First-principles data

A (110)-oriented surface of α-tantalum (film 11.6 angstroms in thickness) was studied in RPBE, where its DOS within ~0.2 eV of EF equals 1.304 states/eV per atom. Within LDA (VWN), a (111)-oriented surface of Cu3Au-type AuAg3 (film 4.7 angstroms in thickness) (remark: doubtful) is found to have a DOS within ~0.2 eV of EF of 0.255 states/eV per atom. A (111)-oriented surface of antifluorite magnesium plumbide (film 12.0 angstroms in thickness) was studied in PW91, where its DOS within ~0.2 eV of EF equals 0.079 states/eV per atom. Within PW91, a (100)-oriented surface of Si3C (Pmn21) (film 8.4 angstroms in thickness) is found to have a DOS within ~0.2 eV of EF of 0.170 states/eV per atom. Within revPBE, a (100)-cut slab of TiSi (titanium monosilicide) (thickness ≈ 11 Å, Nb substituted for the outermost Ti) is found to have a DOS within ~0.2 eV of EF of 0.600 states/eV per atom. The (100) surface of HfCoNiSi2 (I-4m2) (7.4 Å film) was studied in DFT-PBE, where its DOS within ~0.2 eV of EF equals 0.729 states/eV per atom. Within DFT-PBE, TiTaRu2 (P4/mmm) is found to have a DOS within ~0.2 eV of EF of 0.767 states/eV per atom and a mean Fermi velocity ⟨vF⟩ of 3.328 10⁵ m/s. A (010)-cut slab of NiCu5 (thickness ≈ 11 Å, Ag substituted for the outermost Cu) was studied in DFT-PBEsol, where its DOS within ~0.2 eV of EF equals 0.383 states/eV per atom.